DFT results

CsNaAsCl₆ in P312; r²SCAN+rVV10; As–Cl nearest-neighbor distance: 2.39 angstrom; Na–Cl nearest-neighbor distance: 2.75 angstrom; Cs–Cl nearest-neighbor distance: 3.42 angstrom
CuMnVS4 in Imma; DFT-r2SCAN; Cu–S nearest-neighbor distance: 2.25 angstrom; Mn–S nearest-neighbor distance: 2.39 angstrom; V–S nearest-neighbor distance: 2.40 angstrom
LiEuGaF₆ in P3̄1c; DFT-r2SCAN; Ga–F nearest-neighbor distance: 1.89 angstrom; Li–F nearest-neighbor distance: 2.01 angstrom; Eu–F nearest-neighbor distance: 2.45 angstrom
MnGa₂Br₆ in C2/c; r²SCAN+U+rVV10; Ga–Br nearest-neighbor distance: 2.32 angstrom; Mn–Br nearest-neighbor distance: 2.56 angstrom
Er3Ni7B2 in P63/mmc; DFT-r2SCAN; Ni–B nearest-neighbor distance: 2.03 angstrom; dNN(Ni–Ni): 2.49 angstrom; Er–Ni nearest-neighbor distance: 2.88 angstrom
Gd₄NCl₅ in C2/m; DFT-r2SCAN; Gd–N nearest-neighbor distance: 2.36 angstrom; Gd–Cl nearest-neighbor distance: 2.74 angstrom
CsTe₂O₆ in Fd3̄m; DFT-r2SCAN; Te–O nearest-neighbor distance: 1.97 angstrom; Cs–O nearest-neighbor distance: 3.22 angstrom
Na3Ce2TiS6 in C2/m; DFT-r2SCAN; Ti–S nearest-neighbor distance: 2.53 angstrom; Ce–S nearest-neighbor distance: 2.83 angstrom; Na–S nearest-neighbor distance: 2.85 angstrom
Ta₄Sn in C2/m; DFT-r2SCAN; dNN(Ta–Ta): 2.76 angstrom; Ta–Sn nearest-neighbor distance: 2.92 angstrom
ZnGa₂Al₉ in P4/mmm; DFT-r2SCAN; dNN(Al–Al): 2.80 angstrom; Zn–Al nearest-neighbor distance: 2.80 angstrom; Ga–Al nearest-neighbor distance: 2.82 angstrom
Ba₂Sr₂Sb₂O in I4/mmm; r²SCAN+rVV10; Sr–O nearest-neighbor distance: 2.53 angstrom; Ba–O nearest-neighbor distance: 3.00 angstrom; Sr–Sb nearest-neighbor distance: 3.47 angstrom
BaCu₂(PO₄)₂·H₂O in P2₁2₁2₁; r²SCAN+U; H–O nearest-neighbor distance: 0.98 angstrom; P–O nearest-neighbor distance: 1.51 angstrom; Cu–O nearest-neighbor distance: 1.91 angstrom; Ba–O nearest-neighbor distance: 2.72 angstrom
CaAgZnGa₂ in I4̄m2; DFT-r2SCAN; dNN(Ga–Ga): 2.48 angstrom; Ag–Ga nearest-neighbor distance: 2.58 angstrom; Zn–Ga nearest-neighbor distance: 2.58 angstrom; Ca–Ga nearest-neighbor distance: 3.27 angstrom
BaCuSb2 in Cmcm; r²SCAN+rVV10; Cu–Sb nearest-neighbor distance: 2.63 angstrom; Ba–Sb nearest-neighbor distance: 3.56 angstrom
Rb₂TiW₃O₁₂ in C2; DFT-r2SCAN; W–O nearest-neighbor distance: 1.79 angstrom; Ti–O nearest-neighbor distance: 1.91 angstrom; Rb–O nearest-neighbor distance: 2.91 angstrom
K₂GdF₅ in Pnma; DFT-r2SCAN; Gd–F nearest-neighbor distance: 2.22 angstrom; K–F nearest-neighbor distance: 2.64 angstrom
Ca₅Rh in Pnma; DFT-r2SCAN; Ca–Rh nearest-neighbor distance: 2.82 angstrom
praseodymium formate (Pr(HCO₂)₃) in R3m; DFT-r2SCAN; H–C nearest-neighbor distance: 1.10 angstrom; C–O nearest-neighbor distance: 1.25 angstrom; Pr–O nearest-neighbor distance: 2.48 angstrom
Fe3Pd4Cu in P4/mmm; DFT-r2SCAN; Pd–Cu nearest-neighbor distance: 2.63 angstrom; Fe–Pd nearest-neighbor distance: 2.64 angstrom
Rb₈Ni₃O₈ in C2/m; r²SCAN+U; Ni–O nearest-neighbor distance: 1.69 angstrom; Rb–O nearest-neighbor distance: 2.78 angstrom
La₂CoHfO₆ in P2₁/c; r²SCAN+U; Hf–O nearest-neighbor distance: 2.07 angstrom; Co–O nearest-neighbor distance: 2.13 angstrom; La–O nearest-neighbor distance: 2.39 angstrom
Rb3NbF7 in Cm; DFT-r2SCAN; Nb–F nearest-neighbor distance: 2.03 angstrom; Rb–F nearest-neighbor distance: 2.72 angstrom
Sc2ZrNiIr2Al3 in Amm2; DFT-r2SCAN; Ni–Al nearest-neighbor distance: 2.46 angstrom; Ir–Al nearest-neighbor distance: 2.67 angstrom; Sc–Ir nearest-neighbor distance: 2.76 angstrom; Zr–Ir nearest-neighbor distance: 2.76 angstrom
RbBa₃BiO₆ in R3̄c; DFT-r2SCAN; Bi–O nearest-neighbor distance: 2.15 angstrom; Rb–O nearest-neighbor distance: 2.76 angstrom; Ba–O nearest-neighbor distance: 2.78 angstrom